Computed values

crystal; space group; theory; remark; energy of formation [eV per atom]
trigonal Zr4CN3; P-3m1; DFT-LDA; doubtful: it includes the strain energy of another functional's geometry; -1.79